Simulation summary

Calculations on K3TaO4 (Fmm2) with DFT (r2SCAN) yield an electric field gradient V$_{zz}$ at Ta of -22.3 ×10²¹ V/m², a η$_{Q}$(Ta) of 0.10, an abs(C$_{Q}$) for Ta of 1706 MHz and a position of the highest-frequency peak in the tantalum NQR spectrum of 365 MHz.

With r2SCAN+rVV10, we obtain for monoclinic EuCaI$_{4}$ (#10) an electric field gradient V$_{zz}$ at Ca of 0.30 ×10²¹ V/m², a η$_{Q}$(Ca) of 0.07, an abs(C$_{Q}$) for Ca of 0.294 MHz, a position of the highest-frequency peak in the calcium NQR spectrum of 0.063 MHz, an electric field gradient V$_{zz}$ at Eu of 2.04 ×10²¹ V/m² and a η$_{Q}$(Eu) of 0.72.

With DFT (r2SCAN), we obtain for orthorhombic NbO$_{5}$P (#33) an electric field gradient V$_{zz}$ at Nb of 3.01 ×10²¹ V/m², a η$_{Q}$(Nb) of 0.57, an abs(C$_{Q}$) for Nb of 23.3 MHz, a position of the highest-frequency peak in the niobium NQR spectrum of 3.78 MHz, an electric field gradient V$_{zz}$ at P of -0.78 ×10²¹ V/m² and a η$_{Q}$(P) of 0.92.

With DFT (r2SCAN), we obtain for orthorhombic In$_{3}$MgBa$_{2}$ (#69) an electric field gradient V$_{zz}$ at Mg of 2.62 ×10²¹ V/m², a η$_{Q}$(Mg) of 0.09, an abs(C$_{Q}$) for Mg of 12.6 MHz and a position of the highest-frequency peak in the magnesium NQR spectrum of 3.78 MHz.

Calculations on rhombohedral SrRa$_{2}$PoO$_{6}$ (#148) with DFT (r2SCAN) yield an electric field gradient V$_{zz}$ at Ra of 5.44 ×10²¹ V/m², a η$_{Q}$(Ra) of 0.00, an electric field gradient V$_{zz}$ at Sr of 1.15 ×10²¹ V/m², a η$_{Q}$(Sr) of 0.00, an abs(C$_{Q}$) for Sr of 8.48 MHz and a position of the highest-frequency peak in the strontium NQR spectrum of 1.41 MHz.

Calculations on hexagonal Al$_{3}$CuPd$_{2}$Sc$_{3}$ (#189) with DFT (r2SCAN) yield an electric field gradient V$_{zz}$ at Sc of 1.71 ×10²¹ V/m², a η$_{Q}$(Sc) of 0.27, an abs(C$_{Q}$) for Sc of 9.12 MHz, a position of the highest-frequency peak in the scandium NQR spectrum of 1.94 MHz, an electric field gradient V$_{zz}$ at Pd of 15.4 ×10²¹ V/m² and a η$_{Q}$(Pd) of 0.00.

With r2SCAN+rVV10, we obtain for monoclinic HfAgKTe$_{3}$ (#11) an electric field gradient V$_{zz}$ at Hf of -10.1 ×10²¹ V/m², a η$_{Q}$(Hf) of 0.21, an abs(C$_{Q}$) for Hf of 822 MHz and a position of the highest-frequency peak in the hafnium NQR spectrum of 175 MHz.

With DFT (r2SCAN), we obtain for triclinic Mn$_{3}$Gd$_{2}$Sb$_{4}$S$_{12}$ (#2) an electric field gradient V$_{zz}$ at Gd of -5.64 ×10²¹ V/m², a η$_{Q}$(Gd) of 0.57, an abs(C$_{Q}$) for Gd of 173 MHz and a position of the highest-frequency peak in the gadolinium NQR spectrum of 91.1 MHz.

Calculations on monoclinic VAgRb$_{2}$Br$_{6}$ (#12) with r2SCAN+U+rVV10 yield an electric field gradient V$_{zz}$ at V of -6.12 ×10²¹ V/m², a η$_{Q}$(V) of 0.90, an abs(C$_{Q}$) for V of 7.70 MHz and a position of the highest-frequency peak in the vanadium NQR spectrum of 1.51 MHz.

Calculations on monoclinic RaTiAs$_{2}$O$_{8}$ (#12) with DFT (r2SCAN) yield an electric field gradient V$_{zz}$ at Ra of -25.3 ×10²¹ V/m², a η$_{Q}$(Ra) of 0.19, an electric field gradient V$_{zz}$ at Ti of -3.42 ×10²¹ V/m², a η$_{Q}$(Ti) of 0.27, an abs(C$_{Q}$) for Ti of 20.4 MHz and a position of the highest-frequency peak in the titanium NQR spectrum of 4.34 MHz.

Calculations on Ta2WMo6 (C2/m) with DFT (r2SCAN) yield an electric field gradient V$_{zz}$ at Ta of -2.92 ×10²¹ V/m², a η$_{Q}$(Ta) of 0.48, an abs(C$_{Q}$) for Ta of 224 MHz, a position of the highest-frequency peak in the tantalum NQR spectrum of 46.8 MHz, an electric field gradient V$_{zz}$ at W of -4.69 ×10²¹ V/m² and a η$_{Q}$(W) of 0.05.

Calculations on Ca2CrSbO6 (P21/c) with r2SCAN+U yield an electric field gradient V$_{zz}$ at Ca of -2.42 ×10²¹ V/m², a η$_{Q}$(Ca) of 0.22, an abs(C$_{Q}$) for Ca of 2.39 MHz, a position of the highest-frequency peak in the calcium NQR spectrum of 0.510 MHz, an electric field gradient V$_{zz}$ at Cr of -0.40 ×10²¹ V/m² and a η$_{Q}$(Cr) of 0.15.